Simulation summary

formula & symmetry & functional & calculated VBM–CBM gap [eV] & experiment \\
\hline
NaFeGa$_4$O$_8$ & Pm & r2SCAN+U & 2.69 & - \\
RbKAuBi & P21/m & DFT-HSE06 & 1.44 & - \\
Ti$_9$Mo$_3$Al$_4$ & Pm$\bar{3}$m & DFT-r2SCAN & 0.00 & - \\
B2O3 & R-3c & DFT-HSE06 & 6.73 & B2O3 (α, hexagonal, P3121): band gap = 9.0 eV \\
Ta$_2$MoFe$_6$ & P$\bar{6}$m2 & DFT-r2SCAN & 0.00 & - \\
RbYO2 & R-3m & DD-RSH-CAM with spin-orbit coupling & 6.80 & - \\
NaSrMgBiSe & P4/nmm & DFT-HSE06 & 1.29 & - \\
La$_2$AlSe$_5$ & P1 & r2SCAN+rVV10 & 1.36 & - \\
rock-salt LiF & - & DFT-HSE06 & 11.67 & band gap = 13.6 eV (NaCl structure) \\
Li3FeN2 & Ia-3 & DFT-HSE06 & 3.33 & - \\
Tl$_2$UO$_6$ & P321 & DFT-HSE06 & 2.57 & - \\
SrAl$_2$SiO$_3$N$_2$ & P2$_1$2$_1$2$_1$ & DFT-HSE06 & 5.29 & - \\
Mn$_5$S$_8$ & F$\bar{4}$3m & r2SCAN+rVV10 & 0.00 & - \\
Pb$_2$InGaTe$_5$ & I4/mmm & r2SCAN+rVV10 & 0.00 & - \\
TeSe & P1 & G0W0 with spin-orbit coupling & 0.83 & Se0.5Te0.5 (alloy, P3121): optical gap = 0.75 eV (approximate, nominal composition, optical absorption) \\
Mn$_2$Co$_4$Ga & P2$_1$/m & DFT-r2SCAN & 0.00 & - \\
CuCo3O4 & C2/m & r2SCAN+U & 0.72 & - \\
Rb$_4$NaGeO$_3$(NH)(NH$_2$) & P$\bar{1}$ & DFT-HSE06 & 3.33 & - \\
Lu$_2$Cu$_2$O$_7$ & Fd$\bar{3}$m & r2SCAN+U & 0.00 & - \\
Co2Fe6V3O16(PO4) & C2 & r2SCAN+U & 1.09 & - \\
Mn3C6N8S3 & P-6 & DFT-HSE06 & 2.37 & - \\
CoRuBO$_5$ & P4/nmm & r2SCAN+U & 1.01 & - \\
CuO & Cccm & HSEsol & 2.39 & - \\
Ge$_3$C$_3$Sb$_2$ & P3m1 & r2SCAN+rVV10 & 0.00 & - \\